How well do first-principles methods describe Ba2MnGe2O7 (P-421m)?

Lattice constant c. Calculations give 5.593 Å with PBE+U. Experiment gives 5.53 Å (tetragonal, ceramic).

Lattice constant a. Calculations give 8.603 Å with PBE+U. Experiment gives 8.52 Å (tetragonal, ceramic).